Calculated properties

crystal  symmetry  functional  magnetization M [μ_B/atom]
tetragonal Ta11V4  P42/mnm, #136  r2SCAN meta-GGA  0.0
trigonal Mg4CdTe5  P3m1, #156  r2SCAN meta-GGA  0.0